Calculated properties

rev-vdW-DF2 predicts that an ordered monolayer of the phosphonic acid C11H26NO3P (R-PO(OH)2 → RPO3H* + ½ H2, R = 11-aminoundecyl) on pristine W(110) (3.54 molecules per square nanometre, with 1 in the computational cell) (remark: this kind of calculation missed its lab check) has a height of the monolayer's topmost atom above that of the uncoated surface, excluding hydrogen atoms of 12.4 Å.
rev-vdW-DF2 predicts that an ordered monolayer of the carboxylic acid C5H10O2 (R-COOH → RCOO* + ½ H2, R = butyl) on pristine Re(0001) (4.36 molecules per square nanometre, with 2 in the computational cell) (remark: this kind of calculation missed its lab check) has a height of the monolayer's topmost atom above that of the uncoated surface, excluding hydrogen atoms of 6.2 Å.
rev-vdW-DF2 predicts that an ordered monolayer of the carboxylic acid C13H10O2 (R-COOH → RCOO* + ½ H2, R = biphenyl-4-yl) on pristine Ni(111) (3.21 molecules per square nanometre, with 1 in the computational cell) (remark: this kind of calculation missed its lab check) has a height of the monolayer's topmost atom above that of the uncoated surface, excluding hydrogen atoms of 9.0 Å.
rev-vdW-DF2 gives an ordered monolayer of the carboxylic acid C12H25NO2 (R-COOH → RCOO* + H*, R = 11-aminoundecyl, H* on a surface anion) on bare wurtzite ZnO(10-10) (3.98 molecules per nm², 2 per cell) (remark: this kind of calculation missed its lab check) a height of the monolayer's topmost atom above that of the uncoated surface, excluding hydrogen atoms of 12.2 Å.
rev-vdW-DF2 predicts that an ordered monolayer of the carboxylic acid C7H6O2 (R-COOH → RCOO* + H*, R = phenyl, H* on a surface anion) on adsorbate-free RuO<sub>2</sub>(110) (3.4 molecules per square nanometre, with 2 in the computational cell) (remark: this kind of calculation missed its lab check; r2SCAN+rVV10's magnetism here may be an artefact; without spin, though the layer may be magnetic) has a height of the monolayer's topmost atom above that of the uncoated surface, excluding hydrogen atoms of 5.5 Å.
rev-vdW-DF2 gives an ordered monolayer of the phosphonic acid C11H23O3P (R-PO(OH)2 → RPO3H* + ½ H2, R = undec-10-enyl) on bare Cu(100) (3.94 molecules per nm², 1 per cell) (remark: this kind of calculation missed its lab check) a height of the monolayer's topmost atom above that of the uncoated surface, excluding hydrogen atoms of 13.1 Å.
rev-vdW-DF2 predicts that an ordered monolayer of the carboxylic acid C7HF5O2 (R-COOH → RCOO* + H*, R = pentafluorophenyl, H* on a surface anion) on bare α-Al2O3(0001) (3.41 molecules per nm², 2 per cell) (remark: this kind of calculation missed its lab check) has a height of the monolayer's topmost atom above that of the uncoated surface, excluding hydrogen atoms of 7.3 Å.
rev-vdW-DF2 gives an ordered monolayer of the amine C18H39N (R-NH2 → RNH2*, R = octadecyl) on pristine Rh(111) (4.02 molecules per square nanometre, with 1 in the computational cell) (remark: this kind of calculation missed its lab check) a height of the monolayer's topmost atom above that of the uncoated surface, excluding hydrogen atoms of 17.8 Å.
rev-vdW-DF2 gives an ordered monolayer of the sulfonic acid C6H6O3S (R-SO3H → RSO3* + H*, R = phenyl, H* on a surface anion) on uncoated rutile-phase GeO<sub>2</sub>(110) (4.2 molecules per square nanometre, with 3 in the computational cell) (remark: this kind of calculation missed its lab check; sensitive to the slab's thickness; not every molecule is bonded to the surface; protons moved, so the layer isn't quite the equation's product) a height of the monolayer's topmost atom above that of the uncoated surface, excluding hydrogen atoms of 5.9 Å.
rev-vdW-DF2 gives an ordered monolayer of the amine C12H27N (R-NH2 → RNH2*, R = dodecyl) on bare Pd(111) (4.36 molecules per nm², 2 per cell) (remark: this kind of calculation missed its lab check; r2SCAN+rVV10's magnetism here may be an artefact) a height of the monolayer's topmost atom above that of the uncoated surface, excluding hydrogen atoms of 13.8 Å.
rev-vdW-DF2 gives an ordered monolayer of the thiol C6H5F9S (R-SH → RS* + ½ H2, R = 1H,1H,2H,2H-perfluorohexyl) on adsorbate-free TiN(100) (2.8 molecules per square nanometre, with 1 in the computational cell) (remark: this kind of calculation missed its lab check) a height of the monolayer's topmost atom above that of the uncoated surface, excluding hydrogen atoms of 8.4 Å.